Simulation summary

Crystal, Space group, Method, Result
Mg₂AgAu, "Fm-3m, cubic", DFT (r2SCAN), density ρ 8.31 g cm⁻³; decomposition energy (negative if stable) -7 meV/atom; cohesive energy per atom 2.86 eV atom⁻¹; N(EF) 0.26 per eV per atom
Ca₂AuIn, "P4/mmm, tetragonal", DFT (r2SCAN), density ρ 6.29 g cm⁻³; decomposition energy (negative if stable) 30 meV/atom; cohesive energy per atom 3.19 eV atom⁻¹; N(EF) 0.57 per eV per atom
Na2NiIrH6, Fm-3m, DFT (r2SCAN), E_form -0.27 eV atom⁻¹
CsAuSe₃, "C2/c, monoclinic", hybrid DFT (HSE06), calculated Eg^dir 2.04 eV
Zr2N, I41/amd, DFT (r2SCAN), E_form -1.38 eV atom⁻¹
Rh₃InPb₂, "P-6m2, hexagonal", "r2SCAN+rVV10, from the Fermi surface", directionally averaged Drude plasma energy 4.41 eV
MgInN, "P-3m1, trigonal", r2SCAN+rVV10, "photon-energy span of the hyperbolic band 1.24 eV; metric chroma (C*) 12; CIELAB L* 79; color coordinate a* 1; b* component in CIE L*a*b* color space 12; minimum principal-axis plasma energy ħω_p,min 2.65 eV"
Cs₃Ag₃Sb₂, "R-3m, rhombohedral", DFT-PBE, density ρ 5.13 g cm⁻³; decomposition energy (negative if stable) -40 meV/atom; cohesive energy per atom 2.25 eV atom⁻¹